Simulation summary

crystal  space group  functional  remark  result
tetragonal magnesium tin nitride  I41/amd  LAK  -  hole mass (harmonic mean over directions) 0.900 m_e
rhombohedral lithium titanium iodide Li2TiI6  R-3  rev-vdW-DF2  -  hole mass (harmonic mean over directions) 0.716 m_e
Mg2SiGeAs4  I-4  DFT-r2SCAN  -  hole mass (harmonic mean over directions) 0.248 m_e; shear modulus (Hill average) 30.98 GPa; Young's modulus (Hill average) 79.86 GPa; highest zone-centre vibration of the computed cell 384.5 cm⁻¹; energy of mixing from MgSiAs2 and MgGeAs2 in the I-42d structure -0.454 meV/atom; Poisson's ratio (Hill average) 0.289
Cs2OsO2Cl4  C2/m  r2SCAN+D3(BJ)-ATM  doubtful  hole mass (harmonic mean over directions) 4.260 m_e
PtTeBr2  P21/m  r2SCAN+rVV10  -  hole mass (harmonic mean over directions) 1.627 m_e
monoclinic yttrium silver tin sulfide YAgSn2S4  P2/m  TASK  doubtful  hole mass (harmonic mean over directions) 0.308 m_e
monoclinic MgThIBr5  Cm  HSE06+D3(BJ)  -  hole mass (harmonic mean over directions) 1.757 m_e; shear modulus (Hill average) 5.87 GPa; Young's modulus (Hill average) 15.34 GPa; highest zone-centre vibration of the computed cell 300.6 cm⁻¹; energy of mixing from MgThI6 and MgThBr6 in the P-31m structure 3.995 meV/atom; Poisson's ratio (Hill average) 0.308
orthorhombic ordered ZnS0.2Te0.8  Imm2  DFT-PBEsol  -  hole mass (harmonic mean over directions) 0.359 m_e; shear modulus (Hill average) 25.69 GPa; Young's modulus (Hill average) 66.51 GPa; Poisson's ratio (Hill average) 0.294; longitudinal speed of sound in a polycrystal 3.982 km/s
P2Se  P21/m  r2SCAN+D3(BJ)  -  hole mass (harmonic mean over directions) 0.373 m_e
MgInGaHfO6  R3  DFT-r2SCAN  -  hole mass (harmonic mean over directions) 2.443 m_e; highest zone-centre vibration of the computed cell 679.0 cm⁻¹; energy of mixing from MgGa2HfO6 and MgIn2HfO6 in the R3 structure 14.50 meV/atom
monoclinic K5AuI3Br  Cm  DFT-r2SCAN  -  hole mass (harmonic mean over directions) 5.239 m_e; highest zone-centre vibration of the computed cell 131.6 cm⁻¹; energy of mixing from K5AuI4 and K5AuBr4 in the C2/m structure 3.968 meV/atom
cubic sodium zinc antimonide  F-43m  DFT-r2SCAN  -  hole mass (harmonic mean over directions) 0.093 m_e
tetragonal ordered Cs1.5Rb0.5N3I  P4  DFT-HSE06  doubtful  hole mass (harmonic mean over directions) 1.493 m_e
NaRhSe2  P-3m1  DFT-PBEsol  -  hole mass (harmonic mean over directions) 1.358 m_e; shear modulus (Hill average) 30.35 GPa; Young's modulus (Hill average) 77.92 GPa; elastic constant C11 125.1 GPa; elastic constant C12 46.49 GPa
monoclinic BeCdGeS2O2  C2  DFT-PBEsol  -  hole mass (harmonic mean over directions) 0.686 m_e; shear modulus (Hill average) 34.38 GPa; Young's modulus (Hill average) 88.30 GPa; highest zone-centre vibration of the computed cell 793.8 cm⁻¹; energy of mixing from BeCdGeO4 and BeCdGeS4 in the I-4 structure 38.24 meV/atom; Poisson's ratio (Hill average) 0.284
tetragonal ordered HfSn0.5Si0.5O4  I-4m2  WC  doubtful  hole mass (harmonic mean over directions) 3.562 m_e
tetragonal B5N4Sb  I-4  GFN1-xTB (tight binding)  -  hole mass (harmonic mean over directions) 0.875 m_e; shear modulus (Hill average) 164.6 GPa; Young's modulus (Hill average) 401.9 GPa; elastic constant C11 476.6 GPa; elastic constant C12 65.16 GPa
triclinic MgAs4O8  P-1  OFR2  doubtful  hole mass (harmonic mean over directions) 1.525 m_e
ScIn2AlO6  C2/m  DFT-PBEsol  -  hole mass (harmonic mean over directions) 1.214 m_e; shear modulus (Hill average) 89.08 GPa; Young's modulus (Hill average) 229.3 GPa; Poisson's ratio (Hill average) 0.287; longitudinal speed of sound in a polycrystal 7.061 km/s
rhombohedral lithium radium antimonide Li4RaSb2  R-3m  LDA+SOC  doubtful: the gap is so narrow that the bands may be inverted  hole mass (harmonic mean over directions) 0.270 m_e
monoclinic barium lead oxide BaPb2O3  C2/c  AM05  -  hole mass (harmonic mean over directions) 0.680 m_e
rhombohedral CsKYInCl6  R3  optB88-vdW  doubtful  hole mass (harmonic mean over directions) 1.121 m_e
orthorhombic gallium aluminum arsenide Ga2AlAs3  C222  DFT-PBEsol  -  hole mass (harmonic mean over directions) 0.128 m_e; shear modulus (Hill average) 41.80 GPa; Young's modulus (Hill average) 104.7 GPa; Poisson's ratio (Hill average) 0.252; Vickers hardness (empirical estimate) 6.312 GPa
orthorhombic In2TaAsO8  Cmmm  DFT-r2SCAN  -  hole mass (harmonic mean over directions) 1.913 m_e
trigonal CsGaPH  P3m1  DFT (LDA)  -  hole mass (harmonic mean over directions) 0.456 m_e
hexagonal magnesium copper phosphide MgCuP  P63mc  DFT (LDA)  -  hole mass (harmonic mean over directions) 0.231 m_e; shear modulus (Hill average) 45.70 GPa; Young's modulus (Hill average) 119.4 GPa; elastic constant C11 183.8 GPa; elastic constant C12 112.4 GPa
tetragonal Rb2Mg2H4ClF  I4/mmm  PBEsol+D3(BJ)-ATM  -  hole mass (harmonic mean over directions) 0.596 m_e; shear modulus (Hill average) 29.99 GPa; Young's modulus (Hill average) 72.98 GPa; highest zone-centre vibration of the computed cell 1128 cm⁻¹; Poisson's ratio (Hill average) 0.217; longitudinal speed of sound in a polycrystal 5.239 km/s
trigonal GaPbIO6  P312  SCAN  -  hole mass (harmonic mean over directions) 0.637 m_e
trigonal CdGa2SiO6  P-3m1  TASK  -  hole mass (harmonic mean over directions) 1.394 m_e
tetragonal rubidium indium bromide Rb2InBr5  P4/mmm  DFT-PBEsol  doubtful  hole mass (harmonic mean over directions) 1.070 m_e
hexagonal rubidium scandium telluride RbScTe2  P63/mmc  DFT-r2SCAN  -  hole mass (harmonic mean over directions) 0.368 m_e
tetragonal strontium orthosilicate  I4/mmm  AM05  -  hole mass (harmonic mean over directions) 1.149 m_e; shear modulus (Hill average) 82.76 GPa; Young's modulus (Hill average) 205.7 GPa; elastic constant C11 222.8 GPa; elastic constant C12 89.69 GPa